1. corundum (aluminum(III) oxide), complex of Hf incorporated on the Al sublattice and Ge incorporated on the Al sublattice, charge +1, spin 1/2, about C3 symmetry, nucleus: Al with 6 O at 1.83 to 2.05 Å, 2.92 Å from the atom with the most spin, mean of 3 alike: HSE06 (remark: this charge is never the stable one; the isotropic part lacks core polarization) smallest-magnitude principal component of A(²⁷Al) -3.22 MHz, principal ²⁷Al hyperfine coupling of second-largest magnitude -4.47 MHz, ²⁷Al principal hyperfine constant Aii (largest in magnitude) -4.88 MHz
2. wurtzite AlN (space group P63mc), Hf on Al's site next to Si on Al's site, charge -1, spin 1/2, about Cs symmetry, nucleus: Al with 4 N at 1.88 to 1.90 Å, 5.29 Å from the atom with the most spin, mean of 2 alike: HSE06 (remark: the isotropic part lacks core polarization) smallest-magnitude principal component of A(²⁷Al) 11.0 MHz, principal ²⁷Al hyperfine coupling of second-largest magnitude 11.0 MHz, ²⁷Al principal hyperfine constant Aii (largest in magnitude) 13.1 MHz
3. C (space group Fd-3m), Al on C's site next to a vacancy of C, charge 0, spin 1/2, about Cs symmetry, nucleus: Al with 6 C at 1.98 to 2.06 Å, part of the defect, 2.06 Å from the atom with the most spin: HSE06 (remark: the isotropic part lacks core polarization) smallest-magnitude principal component of A(²⁷Al) -78.4 MHz, principal ²⁷Al hyperfine coupling of second-largest magnitude -82.9 MHz, ²⁷Al principal hyperfine constant Aii (largest in magnitude) -85.7 MHz